Simulation summary

thionyl fluoride (SOF2) (space group #14), (11-1) face by r2SCAN+rVV10 -> surface energy 0.13 J m⁻²
Ag4AsPSe6(11-1) surface (space group #8) by r2SCAN -> surface energy 0.19 J m⁻²
Tc3Ge(10-10) surface (space group #194) by r2SCAN -> surface energy 1.50 J m⁻²
Hg2WO4 (space group P21/c), (110) surface by r2SCAN (remark: perhaps lowered by a distortion) -> surface energy 0.28 J m⁻²
CsAsOF2(100) surface (space group #19) by r2SCAN -> surface energy 0.16 J m⁻²
(As2)(S6)2(As4O6)2(01-15) surface (space group #166) by r2SCAN+rVV10 -> surface energy 0.10 J m⁻²
LN-type zinc metastannate(01-15) surface by r2SCAN (remark: may be polar) -> surface energy 1.65 J m⁻²
CaIn4Te3(101) surface (space group #140) by r2SCAN (remark: perhaps lowered by a distortion) -> surface energy 0.29 J m⁻²
MoOs4B5(20-21) surface (space group #187) by r2SCAN -> surface energy 3.08 J m⁻²
NbCuSi (space group Pnma), (112) surface by r2SCAN -> surface energy 2.11 J m⁻²
CoFeO3 (space group Pnma), (110) surface by r2SCAN+U -> surface energy 1.94 J m⁻²
fluorite-type PtGa2(111) surface by r2SCAN -> surface energy 0.96 J m⁻²
Au2Hg3(221) surface (space group #213) by r2SCAN (remark: perhaps lowered by a distortion) -> surface energy 0.20 J m⁻²
Ra2SiO4 (space group Pnma), (100) surface by r2SCAN -> surface energy 0.78 J m⁻²
cadmium telluride (CdTe) (space group #205), (211) face by r2SCAN+rVV10 -> surface energy 0.42 J m⁻²
GeSiB5(201) surface (space group #8) by r2SCAN+rVV10 (remark: may be polar) -> surface energy 2.42 J m⁻²
Gd3ZnO(111) surface (space group #221) by r2SCAN -> surface energy 0.97 J m⁻²
Al2H3F3(10-10) surface (space group #155) by r2SCAN -> surface energy 0.77 J m⁻²
ZnAl2SnN4(111) surface (space group #121) by r2SCAN (remark: may be polar) -> surface energy 2.15 J m⁻²
SrCdSi(111) surface (space group #216) by r2SCAN+rVV10 -> surface energy 0.66 J m⁻²
Ca2Lu2TaN5(10-3) surface (space group #5) by r2SCAN -> surface energy 0.97 J m⁻²
Ag3In8Ga(11-1) surface (space group #5) by r2SCAN -> surface energy 0.58 J m⁻²
ZnAlNOF6(010) surface (space group #62) by r2SCAN -> surface energy 0.51 J m⁻²
K4ZnSeS2(010) surface (space group #2) by r2SCAN -> surface energy 0.23 J m⁻²
Ba3GaO5(211) surface (space group #140) by r2SCAN (remark: perhaps lowered by a distortion) -> surface energy 0.58 J m⁻²
A15 Ta3Sb(111) surface by r2SCAN -> surface energy 2.16 J m⁻²
scandium niobate (ScNbO4) (space group #4), (11-1) face by r2SCAN -> surface energy 1.03 J m⁻²
HfGeBr3Cl3(11-20) surface (space group #146) by r2SCAN -> surface energy 0.13 J m⁻²
Hf4GeN3 (space group P63/mmc), (10-12) surface by r2SCAN+rVV10 -> surface energy 2.30 J m⁻²
lithium monoboride (LiB) (space group #194), (10-10) face by r2SCAN -> surface energy 0.68 J m⁻²
Sr2PtInGaAs3(10-10) surface (space group #156) by r2SCAN -> surface energy 0.79 J m⁻²
yttrium bismuthide (YBi) (space group #187), (11-22) face by r2SCAN -> surface energy 0.69 J m⁻²